First-principles data

| formula | system | functional | remark | energy of the saddle point relative to the starting site (without zero-point energy) [eV] |
|---|---|---|---|---|
| F diffusion into the Al-terminated RuAl(100) surface | the most weakly bound atom of an adsorbed layer of 5.6 F atoms/nm² (4 per cell), with the others left on the surface, from its most stable site up to 2.15 Å deep to that 2.15 to 4.3 Å deep | rev-vdW-DF2 | not checked against measurements; the shallow and deep sites lie at nearly one depth; metastable, as a structure with another adatom moved lies lower; the saddle leads to a state with another adatom moved; not the effective barrier, as the route passes a lower minimum that would trap the atom | 0.01 |